Calculations on an O atom (in C7H12HfNO; bonded to H and Hf, and to Hf of the surface) of the adsorbed product of the step O-Hf(C5H5)(NMe2)2* + H2O → O-Hf(C5H5)(NMe2)(OH)* + HNMe2 (earlier: HfCp(NMe2)3 binds at O-H and loses NMe2 as HNMe2) on HfO2 (amorphous, 6.7 surface OH per nm²) (adsorbed at a surface density of 0.84 × 10¹⁴ per cm²) with r²SCAN on r²SCAN+rVV10 geometries (remark: one small patch, and a learned potential made the glass; the product may have lower forms) yield an O Bader charge (ground state) of -1.29 e, a net Bader charge of the core-ionized oxygen atom, core-hole charge included of -0.98 e and an increase in the adsorbate's Bader electron population with the core hole (an overestimate of the charge transfer) of 0.19.